Calculated properties

compound	case	method	remark	quadrupole coupling C_Q of ⁷¹Ga [MHz]	field-gradient asymmetry η
reduced-density amorphous InGaZnO4 (ρ = 4.75 g cm⁻³)	Ga atom (bonded to 5 O at 1.90 to 1.99 Å), defect-free, melt-quenched sample 5	r²SCAN	such values missed their lab check; a learned potential made the glass	11.4	0.62